First-principles data

ScGeSe [P-3m1, trigonal]
functional: r²SCAN+rVV10
net magnetic moment μ: 0.00 μ_B/atom

WCdN₂ [P6₃mc, hexagonal]
functional: r²SCAN+rVV10
net magnetic moment μ: 0.00 μ_B/atom

YPd5Se [P4/mmm]
functional: DFT (r2SCAN)
net magnetic moment μ: 0.00 μ_B/atom

BaPb3-type Al₃Y
functional: DFT (PBEsol)
net magnetic moment μ: 0.00 μ_B/atom

IrY₂O₆ [P2₁2₁2₁, orthorhombic]
functional: DFT (r2SCAN)
net magnetic moment μ: 0.00 μ_B/atom

MoHf₇Mg₁₆O₃₂ [C2/m, monoclinic]
functional: DFT (r2SCAN)
remark: the magnetic order is undecided
net magnetic moment μ: 0.04 μ_B/atom

Tl₂Se₃O₉ [P2₁/c, monoclinic]
functional: DFT (r2SCAN)
net magnetic moment μ: 0.00 μ_B/atom

Cu₃Er₃Sb₄ [I-43d, cubic]
functional: DFT (r2SCAN)
remark: 4f moments left out
net magnetic moment μ: 0.00 μ_B/atom

FeCo₃S₈ [R-3, rhombohedral]
functional: DFT (r2SCAN)
net magnetic moment μ: 0.25 μ_B/atom

ZnWO4 [P2/c]
functional: r²SCAN+rVV10
net magnetic moment μ: 0.00 μ_B/atom

Zr2PSe2 [P63mc]
functional: vdW-DF-cx
net magnetic moment μ: 0.00 μ_B/atom

Ga₂ZnGeN₄ [Pmn2₁, orthorhombic]
functional: r²SCAN+rVV10
net magnetic moment μ: 0.00 μ_B/atom

GaMg₆LiO₈ [Fm-3m, cubic]
functional: DFT (r2SCAN)
net magnetic moment μ: 0.00 μ_B/atom

SrAu2Zn4 [P42/mnm]
functional: DFT (r2SCAN)
net magnetic moment μ: 0.00 μ_B/atom

Hf2Al [I4/mcm]
functional: DFT (r2SCAN)
net magnetic moment μ: 0.00 μ_B/atom

SnCdAg₂Te₃S [P1, triclinic]
functional: r²SCAN+rVV10
net magnetic moment μ: 0.00 μ_B/atom

Zr4AgIn3 [I4/mmm]
functional: DFT (r2SCAN)
net magnetic moment μ: 0.00 μ_B/atom

cubic perovskite NbKO₃
functional: r²SCANh
net magnetic moment μ: 0.00 μ_B/atom

Pb16FeZr15O48 [P1]
functional: DFT (r2SCAN)
remark: the magnetic order is undecided
net magnetic moment μ: 0.05 μ_B/atom

Hg₂SiO₄ [Fddd, orthorhombic]
functional: r²SCAN+D4
net magnetic moment μ: 0.00 μ_B/atom

Nb₅ZrBa₃O₁₂ [P4/nmm, tetragonal]
functional: DFT (r2SCAN)
net magnetic moment μ: 0.00 μ_B/atom

Mg8Sn7SiAs16 [I-4]
functional: HSEsol
net magnetic moment μ: 0.00 μ_B/atom

Rh₂BaB₂ [I4/mmm, tetragonal]
functional: DFT (r2SCAN)
net magnetic moment μ: 0.00 μ_B/atom

Zn₂GdLiGe₂ [P6₃/mmc, hexagonal]
functional: DFT (r2SCAN)
remark: the magnetic order is undecided
net magnetic moment μ: 0.00 μ_B/atom

GaPSe₂S₂ [P222, orthorhombic]
functional: HSE06+D3
net magnetic moment μ: 0.00 μ_B/atom

SnNi [P6₃/mmc, hexagonal]
functional: DFT (r2SCAN)
net magnetic moment μ: 0.00 μ_B/atom

V₄O₇ [P-1, triclinic]
functional: DFT (r2SCAN)
net magnetic moment μ: 0.55 μ_B/atom

SnAg₂BaS₄ [I222, orthorhombic]
functional: DFT (r2SCAN)
net magnetic moment μ: 0.00 μ_B/atom

Cd₈CuSb₁₅ [P1, triclinic]
functional: r²SCAN+rVV10
net magnetic moment μ: 0.00 μ_B/atom

Tl3NbO4 [Imm2]
functional: DFT (r2SCAN)
net magnetic moment μ: 0.00 μ_B/atom

GaCo₁₀B₃ [Fm-3m, cubic]
functional: DFT (r2SCAN)
net magnetic moment μ: 0.91 μ_B/atom

Al₇In₂₄SbP₃₂ [P-43m, cubic]
functional: HSEsol
net magnetic moment μ: 0.00 μ_B/atom